We ran PW91 on tausonite (SrTiO₃) (remark: doubtful) and found that its hole conductivity effective mass (directional harmonic mean) is 1.121 m_0.
When Ga1 Mg1 O4 Sc1 (R3m) (+0.8% biaxial strain in the (0001) plane) is calculated with PBEsol, the hole conductivity effective mass (directional harmonic mean) is 1.418 m_0, the strain-induced change in total energy is 1.255 meV per atom and the average of the two in-plane principal stresses (tension taken as positive) is 2.240 GPa.
We ran PBEsol on Ag1 Br2 Cu1 (R3m) and found that its hole conductivity effective mass (directional harmonic mean) is 0.392 m_0.
We ran PBEsol on a 2D sheet of Cd1 I2 (+2% biaxial strain in its plane) and found that its hole conductivity effective mass (directional harmonic mean) is 0.634 m_0, its strain-induced change in total energy is 4.366 meV per atom and its average in-plane stress σ2D (+ tensile, − compressive) is 0.663 N/m.